First-principles data

Q: What does HISS give for La6InSn3 in Pmm2 (remark: doubtful: it relaxed to a cell whose proportions differ from the given one's by over 8%)?
A: The calculated band gap is 0.00 eV.